First-principles data

Within r2SCAN, HgAs2O6 [P-31m] is found to have a calculated band gap of 1.5 eV. Within r2SCAN, YNi4In6 [P-6m2] is found to have a formation energy per atom of -0.2 eV/atom. Within r2SCAN, a LaSb<sub>3</sub>S<sub>6</sub>(001) slab [P2<sub>1</sub>/m] is found to have a surface formation energy of 0.1 J m⁻². Within r2SCAN+rVV10, a half-Heusler ScPtBi(110) slab is found to have a surface formation energy of 1.4 J m⁻². Within the study of a defect (r2SCAN+rVV10, against HSE06's band edges), a Sb substitutional on Te (Sb<sub>Te</sub>) in digallium tritelluride (Ga<sub>2</sub>Te<sub>3</sub>) [Cc] is found to have a defect formation energy at mid-gap under the most favorable growth conditions of 0.49 eV. Within r2SCAN, the (102) surface of LaCuSbO [P4/nmm] is found to have a work function φ of 4.0 eV. a Pd<sub>2</sub>MnIn(211) slab [Fm-3m] was studied in r2SCAN, where its work function φ equals 4.3 eV. Within r2SCAN+rVV10, Ta<sub>3</sub>S<sub>2</sub> [Aem2] is found to have a ρ of 11.13 g/cc, a decomposition energy ΔE<sub>d</sub> (compound minus competing phases) of -38 meV atom⁻¹, a cohesive energy of 7.13 eV/atom and a density of states at the Fermi energy of 0.07 per eV per atom. Within r2SCAN+rVV10, the (311) surface of ZrTiPd [Amm2] is found to have a surface formation energy of 2.1 J m⁻². Within r2SCAN, an Ag<sub>2</sub>InBS<sub>4</sub>(101) slab [I-4] is found to have a surface formation energy of 0.3 J m⁻². Within RPBE, a La<sub>5</sub>MgIn<sub>3</sub>(10-10) slab [P6<sub>3</sub>/mcm] is found to have an adsorption energy of atomic hydrogen at the GGA-RPBE level of -0.80 eV, an OH adsorption energy using the revised PBE functional of Hammer, Hansen and Nørskov of -2.09 eV and an energy of adsorption of H minus that of OH using the Hammer–Hansen–Nørskov revised PBE (RPBE) functional of 1.30 eV. Cu20O8(NO4)(AsO4)7 [P1] was studied in r2SCAN+U, where its K<sub>0</sub> equals 87 GPa.